First-principles data

Calculations on S substituting for B (site 2 of 4) in B3Si (Imma) (1 in 48) with PBEsol yield a substitution energy E_sub of 4.0 eV.
With r²SCAN+SOC, we obtain for a (10-10)-oriented surface of Ba2Pt4InSn (P-3m1) (4.0 Å slab) a density of electronic states g(E) within roughly 0.2 eV on either side of the Fermi level of 0.551 states/eV per atom.